TiNiSb (F-43m), (110) surface, 6.2 Å film by DFT-PBEsol → density of electronic states g(E) within roughly 0.2 eV on either side of the Fermi level 0.731 states/eV per atom
MoPt (P4/mmm), (101) surface, 11.3 Å thick film by MEAM (force field) → surface energy per unit area 2.3 J m⁻²
NiSe₂V₂O₁₀ (P1̄), neutral vacant vanadium site (Va_V), supercell of 30 atoms by DFT-PBEsol → total spin moment m_s of the cell 3 μB, maximum local spin moment 1.101 μB
Ba2Sr2Zn, (001) film, about 13 Å thick (on the ordered crystal's own axes), with Ca for the outermost Sr by DFT-HSE06 → E_vac − E_F 2.7 eV
Ta6Mo3W2Co (Immm) by DFT-PBEsol → compression modulus 250 GPa
BaLaSb (I4/mmm), neutral H interstitial, 30-atom cell by r2SCAN+SOC → density of electronic states g(E) within roughly 0.4 eV on either side of the Fermi level 1.010 states/eV per atom
HfCu₂ (P6/mmm) by DFT-PBEsol → E_f -0.2 eV per atom
YScPt (P-62m), (10-10) surface, 18.3 Å film by SCAN+rVV10 → E_vac − E_F 3.0 eV
LiZrPtGa (F4̄3m), (110) surface, 6.7 Å thick film by DFT-HSE06 → computed band-gap energy 0.0 eV
BaTiO₃ (C222₁), Na replacing Ba (Na_Ba) (site 2 of 2), 1/6 substitution by DFT-r2SCAN → unit-cell parameter a 5.736 Å, lattice parameter b 9.876 Å, c-axis length 14.05 Å, doped-site bond distance d_avg, averaged over the 12 nearest neighbours 2.911 Å, ΔV/V (per-atom volumes) -0.368 %
HfFeNi4 (R3m) by DFT-r2SCAN → VRH Poisson's ratio 0.294, longitudinal wave speed c_L in a polycrystal 5.480 km s⁻¹, S-wave velocity of the polycrystalline material 2.958 km s⁻¹, Debye temperature Θ_D from the average sound velocity 424.5 K
Ti₃RhPt₂ (P4/mmm) by WC (remark: doubtful: it includes the strain energy of another functional's geometry) → E_f -0.9 eV per atom